Simulation summary

[r2SCAN meta-GGA] a-InGaZnO4 (cooling rate 3 K/ps), O atom (bonded to 1 In, 1 Ga and 2 Zn; 2.99 Å from the defect) at an O vacancy holding one H (charge -1; as H on metal; the missing O was bonded to 1 Ga and 3 Zn; nearest metals Zn at 2.0 Å, Ga at 2.0 Å, In at 2.1 Å, Zn at 2.8 Å and Ga at 2.9 Å) (remark: not checked against measurements; a learned potential made the glass; metals trap two of the electrons, and in HSE06 such forms are almost never as stable as charge +1; without the cell's charged background, about 0.2 eV higher per unit of positive charge; with the core hole its sign may differ): initial-state O 1s binding-energy shift (relative to its element's mean in the defect-free film) = 0.41 eV, initial-state O 1s binding-energy shift (relative to the same atom without the defect) = -0.10 eV